DFT results

amorphous Ga-Zn-O with Ga:Zn = 5:1, O atom (of a hydroxyl; neighbours Ga at 1.85 Å (which has 4 O), Zn at 2.12 Å (4 O); H at 0.982 Å; 0.98 Å from the defect) at interstitial H (charge +1; as a hydroxyl; nearest metals Ga at 2.3 Å, Zn at 2.4 Å, Zn at 2.8 Å, Ga at 3.0 Å and Ga at 3.3 Å), spectrum broadened by 1 eV, photon energies calibrated using the experimental ZnO peak | LAK with a full core hole on r2SCAN geometries (remark: not checked against measurements; a learned potential made the glass) | σ_peak (O K-edge absorption, 1st of 2 peaks): 1.29 Mb | maximum cross-section σ_max of O K-edge absorption peak 2 of 2: 0.83 Mb
unsupported w-ZnO(10-10) film (P6_3mc, 6 cation layers), (2×1) surface supercell, unpassivated, 1 In_Zn + 1 N_O per 34 Å², dopants in the top cation layer | one-shot HSE06 on r2SCAN+rVV10 orbitals and geometries (remark: not checked against measurements; the k-mesh can miss a band edge) | ionisation energy at the face closer to the dopants: 6.76 eV | far-side ionization potential (IP): 6.84 eV | electron affinity of the surface near the dopants: 4.49 eV | electron affinity (EA) at the face farther from the dopants: 4.57 eV | calculated band gap Eg (counting any surface states): 2.27 eV
fluorinated α-Al2O3(0001), with 15.3 bridging F per nm², then modified (O replaced by 2 F: 2.2 per nm²), recoil ejection of AlF from the surface, AlF with 4 Al-F bonds to the surface given a translational kick straight out along the normal, its Al starting 1.34 Å under the highest atom, in a 1.37 nm² cell at 0 K | r2SCAN molecular dynamics (remark: not checked against measurements) | estimated outward kinetic energy of the ejected AlF2 after a recoil of 13.36 eV: 1.15 eV | estimated outward kinetic energy of the ejected AlF2 after a recoil of 13.76 eV: 1.75 eV | estimated outward kinetic energy of the ejected AlF2 after a recoil of 19.23 eV: 6.86 eV
4-atom Bi cluster on a free-standing MoS2 monolayer with 1/16 of the top-layer S atoms removed, lowest-energy structure found, unreacted with the surface | rev-vdW-DF2 (remark: the same calculation in r2SCAN+rVV10 missed its lab check) | energy released per atom on forming the adsorbed cluster from free gas-phase atoms (positive if exothermic): 2.55 eV
zircon-type hafnium(IV) silicate, O-site N (N_O), total magnetic moment 1 μB for q = +4 and 2 μB for q = +3 | DFT-HSE06 (remark: it has rearranged away from the named sites; the same atoms are lower as another defect; one charge is never the lowest (negative U); the spin is unsure; one vibration describes it poorly; such values missed their lab check) | energy of the effective phonon mode at charge +4, 1D configuration coordinate for the +4/+3 transition: 61 meV | Huang-Rhys parameter for charge state +3, from the relaxed geometry of charge state +4: 7.3 | energy of the effective phonon mode at charge +3, 1D configuration coordinate for the +4/+3 transition: 53 meV | emission FWHM at 0 K for electron capture in charge state +4: 0.42 eV
wurtzite gallium mononitride (P6_3mc), Ga-site Be complexed with the F interstitial (Be_Ga–F_i), charge 0, atom: Be with 1 F at 1.62 Å and 3 N at 1.72 to 1.79 Å, part of the defect | PBEsol ΔSCF on r2SCAN geometries (remark: such values missed their lab check, which had only other elements) | Be 1s BE shift referenced to the beryllium-on-gallium defect with charge -1: 0.81 eV
CH3C(N)NC on the Al/Ru-terminated (110) surface of RuAl | rev-vdW-DF2 | shortest C–Ru bond length between adsorbate and surface: 2.00 Å | shortest C–Al bond length between adsorbate and surface: 2.17 Å | shortest N–Al bond length between adsorbate and surface: 1.92 Å | shortest N–Ru bond length between adsorbate and surface: 2.09 Å | largest C-N bond length inside the adsorbate: 1.37 Å | adsorbate C–C bond length: 1.50 Å
TiCl4/Ag(111), clean surface, coverage 0.87 × 10¹⁴ cm⁻², molecular state | vdW-DF2 (remark: the same calculation in r2SCAN+rVV10 missed its lab check) | ΔE_ads (negative means binding): -0.51 eV
wurtzite AlN (P63mc), Hf on Al's site next to a vacancy of Al, charge 0, spin 1, about Cs symmetry, nucleus: Al with 4 N at 1.87 to 1.89 Å, 1.87 Å from the atom with the most spin, mean of 2 alike, the higher in isotropic coupling's size of 2 such | DFT-HSE06 (remark: the isotropic part lacks core polarization) | ²⁷Al Fermi contact coupling A_iso: -14.9 MHz | b(²⁷Al) = (A∥ − A_iso)/2: 0.56 MHz
gas-phase reaction InH(CH3)2 + H2 → InH2(CH3) + CH4 | ωB97X-D3(BJ) | In–H internuclear separation for the new bond in the first-listed product: 1.73 Å | Mayer bond order of the new In-H bond in the first product: 0.94 | In Hirshfeld charge (first product): 0.50 e | H-C distance (new bond, second product): 1.10 Å | BO_Mayer(H–C) of the new bond in product 2: 1.00
bare 2×2-reconstructed Si(111) containing adatoms and rest atoms, following iodine adsorption to 5.2 × 10¹⁴ cm⁻², removal of one surface atom as SiI2(g), 1.53 nm² supercell | HSE06//r2SCAN+rVV10 (remark: not checked against measurements; a rebuilt layer, which a real surface needn't reach; an upper bound) | E_rem, lowest value among the sites found, any ligands sourced from the surface: 3.19 eV
a-InGaZnO (In:Ga:Zn = 3:1:1), O atom (bonded to 3 In and 1 Zn; to 2 In and 2 Zn without the defect; 2.54 Å from the defect) at an O vacancy (charge +2; the missing O was bonded to 4 In; nearest metals In at 2.2 Å, In at 2.4 Å, In at 2.5 Å, In at 2.8 Å and Zn at 3.3 Å) | DFT-r2SCAN (remark: not checked against measurements; a learned potential made the glass; includes a lasting rearrangement of the glass; without the cell's charged background, about 0.2 eV higher per unit of positive charge; with the core hole its sign may differ) | O 1s XPS binding energy shift (initial-state approximation) referenced to the mean of all O sites in the defect-free film: -0.27 eV | defect-induced initial-state shift in the O 1s binding energy of the same atom: 0.02 eV
pristine Cu(100), ordered monolayer of the carboxylic acid C13H10O2 (R-COOH → RCOO* + ½ H2, R = biphenyl-4-yl) | r2SCAN+rVV10 on rev-vdW-DF2 geometries (remark: this kind of calculation missed its lab check) | grafting density giving the lowest per-molecule energy (of 3.94, 4.51 and 5.26): 4.51 molecules/nm²
cyclopentadiene dehydrogenation (CpH* → (Cp)* + H*) on Ir(100) | harmonic transition-state theory on r2SCAN+rVV10//rev-vdW-DF2 (remark: the same calculation in rev-vdW-DF2 missed its lab check on barriers) | log10 of the forward rate constant in s⁻¹ at 200 °C: 11.8 | log10 of the forward rate constant in s⁻¹ at 300 °C: 12.1 | log10 of the forward rate constant in s⁻¹ at 400 °C: 12.4 | log10 of the reverse reaction rate per site in s⁻¹ at unit coverages and 300 °C: 2.9 | log10 γ at 300 °C, γ = reaction probability per gas-surface collision: 0.0
a-InGaZnO (In:Ga:Zn = 2:3:1), O atom (bonded to 1 In and 2 Ga; 3.83 Å from the defect) (the lower in coupling of 2 such) at interstitial H (charge +1; as a hydroxyl; nearest metals Ga at 2.5 Å, In at 2.6 Å, In at 2.6 Å, In at 2.8 Å and Zn at 3.2 Å) | DFT-r2SCAN (remark: such values missed their lab check; a learned potential made the glass; includes a lasting rearrangement of the glass) | C_Q(¹⁷O): 4.57 MHz | quadrupolar asymmetry parameter ηQ: 0.49
molybdenum interstitial in amorphous GeS2, q = +1 e, Fermi level in mid-gap, arithmetic mean over the global-minimum sites of the cells | PBEsol on r2SCAN geometries (remark: not checked against measurements; a learned potential made the glass; the guest binds to a flaw of the glass in some cells) | solution energy referenced to bulk Mo: 0.57 eV | solution energy referenced to the isolated Mo atom: -6.55 eV